First-principles data

Within BEEF-vdW, neutral antisite Fe on the Pd sublattice (next to 4 Fe and 8 Pd) in FePd7 (space group I4/mmm, no. 139) (32-atom supercell, Fe-rich conditions) (remark: doubtful: it includes the strain energy of another functional's geometry) is found to have a defect formation energy of -0.50 eV.
A neutral vacancy on the Te sublattice (site 1 of 4) in In4GaTe4Se (space group Imm2, no. 44) (pure-element reservoirs, 30-atom supercell) was studied in r2SCAN+SOC (remark: doubtful: it includes the strain energy of another functional's geometry), where its defect formation energy equals 1.44 eV.
Within r2SCAN+D3(BJ)+SOC, the neutral C self-interstitial in HfZrCS (space group P-3m1, no. 164) (pure-element reservoirs, 32-atom supercell) is found to have a defect formation energy of 2.97 eV.
Within HSE06, a neutral vacancy on the O sublattice (3-fold site) in In6ReO12 (space group R-3, no. 148) (pure-element reservoirs, 38-atom supercell) (remark: doubtful: it includes the strain energy of another functional's geometry) is found to have a defect formation energy of 2.61 eV.
Within LDA, the neutral Ge self-interstitial in Ge2Si5 (space group I-4m2, no. 119) (70-atom supercell, Ge-rich conditions) (remark: doubtful: it includes the strain energy of another functional's geometry) is found to have a defect formation energy of 3.43 eV.
Within r²SCAN, a neutral vacancy on the Ti sublattice (site 2 of 2) in Ti6NbMoC4 (space group R3m, no. 160) (pure-element reservoirs, 24-atom supercell) is found to have a defect formation energy of 4.17 eV.
Within AM05, a neutral Ag vacancy in AgZn4 (space group I4/mmm) (25-atom cell, Ag-rich) (remark: doubtful: it includes the strain energy of another functional's geometry) is found to have a defect formation energy of 1.43 eV.
Within rVV10, a neutral W-on-Te antisite (site 2 of 2) in NbW3Se6Te2 (space group P3m1) (36-atom cell, from the pure elements) is found to have a defect formation energy of 3.72 eV.
Within r²SCAN, a neutral B interstitial in Nb2VPd9 (space group P4/mmm) (24-atom cell, from the pure elements) (remark: doubtful) is found to have a defect formation energy of 1.56 eV.
Within PET-MAD-S 1.6 (machine-learned potential), a neutral vacancy on the Sr sublattice (site 2 of 3) in Ba2Sr8Mg (space group P4/mmm, no. 123) (pure-element reservoirs, 33-atom supercell) is found to have a defect formation energy of 0.86 eV.
Within GGA-PBEsol, a neutral Ge vacancy (site 5 of 6) in Ge2SSe (space group P3m1) (48-atom cell, from the pure elements) (remark: doubtful) is found to have a defect formation energy of 0.23 eV.
Within r²SCAN, a neutral vacancy on the Ag sublattice in Mg2AgO6I (space group R3, no. 146) (pure-element reservoirs, 40-atom supercell) is found to have a defect formation energy of 0.91 eV.
Within r²SCAN, neutral antisite Ce on the Co sublattice (10-fold site) in Ce2Fe12Co5 (space group R-3m, no. 166) (pure-element reservoirs, 38-atom supercell) (remark: doubtful) is found to have a defect formation energy of 2.38 eV.
Within TM, a neutral vacancy on the Ti sublattice (13-fold site) in Ti6FeIn2 (space group P-62m, no. 189) (pure-element reservoirs, 27-atom supercell) (remark: doubtful: it includes the strain energy of another functional's geometry) is found to have a defect formation energy of 2.31 eV.
Within r²SCAN, neutral antisite S on the Se sublattice in ReSSe (space group I-4m2, no. 119) (pure-element reservoirs, 24-atom supercell) is found to have a defect formation energy of -0.06 eV.
The neutral As self-interstitial in InGa5P5As (space group Cm, no. 8) (pure-element reservoirs, 36-atom supercell) was studied in GGA-PBEsol, where its defect formation energy equals 2.94 eV.
A neutral N vacancy (next to 4 B) in AlBN2 (space group P-4m2) (32-atom cell, from the pure elements) was studied in HSE06 (remark: doubtful: it includes the strain energy of another functional's geometry), where its defect formation energy equals 6.70 eV.
A neutral Li interstitial in BeB2C2 (space group Pmmn) (40-atom cell, from the pure elements) was studied in MS0 (remark: doubtful: it includes the strain energy of another functional's geometry), where its defect formation energy equals 0.28 eV.
Within GGA-PBEsol, a neutral vacancy on the P sublattice in K4AgAuP2 (space group C2/m, no. 12) (pure-element reservoirs, 32-atom supercell) is found to have a defect formation energy of 2.79 eV.
Within r²SCAN, a neutral Si vacancy (site 13 of 14) in SnGeSi14 (space group Cm) (48-atom cell, from the pure elements) (remark: doubtful) is found to have a defect formation energy of 3.62 eV.
A neutral interstitial H atom in Ba2MnS3 (space group Pnma, no. 62) (pure-element reservoirs, 48-atom supercell) was studied in r²SCAN (remark: not the ground state), where its defect formation energy equals 1.73 eV.
Within LDA, a neutral vacancy on the Si sublattice (site 3 of 5) in Sn5Ge2Si5 (space group P3m1, no. 156) (pure-element reservoirs, 36-atom supercell) (remark: doubtful: it includes the strain energy of another functional's geometry) is found to have a defect formation energy of 1.60 eV.
Neutral antisite Ge on the Si sublattice in LaIrGe2Si (space group I4mm, no. 107) (pure-element reservoirs, 25-atom supercell) was studied in HSE06 (remark: doubtful: it includes the strain energy of another functional's geometry), where its defect formation energy equals 0.11 eV.
Within MS-PBEl, a neutral Fe vacancy in ScFe2CP (space group Cmcm) (30-atom cell, from the pure elements) (remark: doubtful: it includes the strain energy of another functional's geometry) is found to have a defect formation energy of 2.14 eV.
Within GGA-PBEsol, neutral antisite As on the Sb sublattice (site 1 of 3) in Ga5As2Sb3 (space group Cm, no. 8) (pure-element reservoirs, 30-atom supercell) (remark: doubtful: it relaxed to a cell whose proportions differ from the given one's by over 8%) is found to have a defect formation energy of -0.41 eV.
Within GGA-PBEsol, neutral antisite Cd on the Zn sublattice (site 2 of 2) in MgCdZn6O8 (space group P3m1, no. 156) (pure-element reservoirs, 32-atom supercell) is found to have a defect formation energy of 1.22 eV.
Neutral antisite Ga on the Sb sublattice (site 3 of 5) in In3GaAlSb5 (space group Imm2, no. 44) (pure-element reservoirs, 30-atom supercell) was studied in r²SCAN, where its defect formation energy equals 1.52 eV.
Within SG4, a neutral Pb vacancy in Ba3ScPb2O9 (space group P-3m1) (30-atom cell, from the pure elements) (remark: doubtful: the cell, or its vacuum, may be too small for this result) is found to have a defect formation energy of 8.61 eV.
A neutral vacancy on the In sublattice (site 2 of 2) in YScInN3 (space group C2, no. 5) (pure-element reservoirs, 48-atom supercell) was studied in GGA-PBEsol, where its defect formation energy equals 4.77 eV.
Neutral antisite Ga on the In sublattice (site 4 of 4) in In4Ga3P6As (space group Cm, no. 8) (pure-element reservoirs, 42-atom supercell) was studied in HSE06 (remark: doubtful: it includes the strain energy of another functional's geometry), where its defect formation energy equals -0.46 eV.
Within r²SCAN, neutral antisite Ti on the Sr sublattice in Sr2TiRuO6 (space group Fm-3m, no. 225) (pure-element reservoirs, 40-atom supercell) is found to have a defect formation energy of 1.40 eV.
Neutral antisite Pt on the Rh sublattice in Ca6RhPt (space group P-31c, no. 163) (pure-element reservoirs, 32-atom supercell) was studied in HSE06 (remark: doubtful: it includes the strain energy of another functional's geometry), where its defect formation energy equals -1.07 eV.